Computed values

crystal & symmetry & theory & magnetization M [Bohr magnetons per atom] \\
\hline
orthorhombic FeNi2Rh3 & Cmmm, orthorhombic & r2SCAN meta-GGA & 1.26 \\
cubic CoNiZnAl & F-43m, cubic & r2SCAN meta-GGA & 0.00 \\